First-principles data

We ran DFT-PBE on ordered GaAs$_{0.25}$P$_{0.75}$ in P$\bar{4}$3m, No. 215 (ε_[110] = -1.2%, uniaxial) and found that its hole mass (harmonic mean over directions) is 0.168 m_e, its energy relative to the unstrained cell is 1.323 meV/atom and its uniaxial stress, positive in tension is -1.535 GPa.

When ordered ZnS$_{0.75}$Te$_{0.25}$ in P3m1, No. 156 is calculated with DFT-PBEsol (remark: doubtful: the gap is so narrow that the bands may be inverted), the hole mass (harmonic mean over directions) is 0.255 m_e.

We ran DFT-PBE on Sr$_{2}$HfSnO$_{6}$ in P4/mmm, No. 123 (remark: doubtful: it includes the strain energy of another functional's geometry) and found that its formation energy is -2.73 eV per atom.

When BaCuRuAs$_{2}$ in I$\bar{4}$m2, No. 119 (ε_[001] = +3%, uniaxial) is calculated with DFT-r2SCAN, the density of states within about 0.2 eV of the Fermi level is 0.709 states/eV per atom, the energy relative to the unstrained cell is 3.225 meV/atom and the uniaxial stress, positive in tension is 1.592 GPa.